Computed values

When the reaction Hf(N(CH3)2)3Cp(g) + 1/2 Si2Cl6(g) → HfSi(s) + 4 C2H4(g) + 3 HCN(g) + 1/2 H2(g) + 3 HCl(g) is calculated with RPBE//rev-vdW-DF2 (remark: this method missed its lab check, putting depositions too far uphill), the reaction energy (electronic) is 8.35 eV, the reaction free energy at 200 °C with each gas at 1 bar is 0.97 eV, the reaction free energy at 300 °C with each gas at 1 bar is -0.38 eV and the reaction free energy at 400 °C with each gas at 1 bar is -1.71 eV.
When the reaction Ru(PhEt)(chd)(g) + 5/2 CH3OH(g) → Ru(s) + 7 C2H4(g) + 5/2 CO(g) (PhEt: ethylbenzene, chd: 1,3-cyclohexadiene) is calculated with optB88-vdW//rev-vdW-DF2 (remark: this method missed its lab check, putting depositions too far uphill), the reaction energy (electronic) is 5.11 eV, the reaction free energy at 200 °C with each gas at 1 bar is -0.33 eV, the reaction free energy at 300 °C with each gas at 1 bar is -1.34 eV and the reaction free energy at 400 °C with each gas at 1 bar is -2.33 eV.
We ran optB88-vdW//rev-vdW-DF2 on the reaction Ni(iPr-amd)2(g) + 3 AlH3(N(CH3)3)(g) → NiAl3(s) + 2 CH3CH(CH3)NC(CH3)NC(CH3)CH3(g) + 3 N(CH3)3(g) + 11/2 H2(g) (iPr-amd: N,N'-diisopropylacetamidinate) (remark: this method missed its lab check, putting depositions too far uphill) and found that its reaction energy (electronic) is -0.17 eV, its reaction free energy at 200 °C with each gas at 1 bar is -4.85 eV, its reaction free energy at 300 °C with each gas at 1 bar is -5.72 eV and its reaction free energy at 400 °C with each gas at 1 bar is -6.60 eV.
We ran rev-vdW-DF2 on the reaction 4/5 Ti5Si3(s) + TiCl4(g) → 3/5 Ti5Si4(s) + 2 TiCl2(s) (remark: this method missed its lab check, putting depositions too far uphill) and found that its reaction energy (electronic) is -1.48 eV, its reaction free energy at 200 °C with each gas at 1 bar is -0.27 eV, its reaction free energy at 300 °C with each gas at 1 bar is -0.03 eV and its reaction free energy at 400 °C with each gas at 1 bar is 0.20 eV.
We ran r2SCAN+rVV10//rev-vdW-DF2 on the reaction Ir(CH2CHCHCH2)Cp(g) + 10 H2O(g) → Ir(s) + CH2CHCHCH2(g) + 5 CO2(g) + 25/2 H2(g) (remark: this method missed its lab check, putting depositions too far uphill) and found that its reaction energy (electronic) is 4.32 eV, its reaction free energy at 200 °C with each gas at 1 bar is -1.82 eV, its reaction free energy at 300 °C with each gas at 1 bar is -2.64 eV and its reaction free energy at 400 °C with each gas at 1 bar is -3.49 eV.
We ran rev-vdW-DF2 on the reaction 7 CoSi(s) + Co(iPr-amd)2(g) → 4 Co2Si(s) + Si3N4(s) + 15/2 C(s) + 17/2 CH4(g) (iPr-amd: N,N'-diisopropylacetamidinate) (remark: this method missed its lab check, putting depositions too far uphill) and found that its reaction energy (electronic) is -9.92 eV, its reaction free energy at 200 °C with each gas at 1 bar is -15.03 eV, its reaction free energy at 300 °C with each gas at 1 bar is -15.94 eV and its reaction free energy at 400 °C with each gas at 1 bar is -16.82 eV.
When the reaction 13 AlH(CH3)2(g) + [NiCl2]2(g) → Ni2Al3(s) + 6 Al(CH3)3(g) + 4 Al(CH3)2Cl(g) + 13/2 H2(g) is calculated with optB88-vdW//rev-vdW-DF2 (remark: this method missed its lab check, putting depositions too far uphill), the reaction energy (electronic) is -15.02 eV, the reaction free energy at 200 °C with each gas at 1 bar is -14.65 eV, the reaction free energy at 300 °C with each gas at 1 bar is -14.63 eV and the reaction free energy at 400 °C with each gas at 1 bar is -14.62 eV.
When the reaction 4 Pt(s) + Si2H6(g) → 2 Pt2Si(s) + 3 H2(g) is calculated with rev-vdW-DF2 (remark: not checked against measurements), the reaction energy (electronic) is -4.59 eV, the reaction free energy at 200 °C with each gas at 1 bar is -5.55 eV, the reaction free energy at 300 °C with each gas at 1 bar is -5.73 eV and the reaction free energy at 400 °C with each gas at 1 bar is -5.91 eV.